| formula | symmetry | case | functional | remark | highest optical phonon frequency at Γ [1/cm] |
|---|---|---|---|---|---|
| MgGeN₂ | R-3m | biaxially strained by +2% in the (0001) plane | DFT (PBEsol) | without LO-TO splitting | 640 |
| Y₂ScInN₄ | R3m | - | PET-OMat-S (machine-learned potential) | without LO-TO splitting | 577 |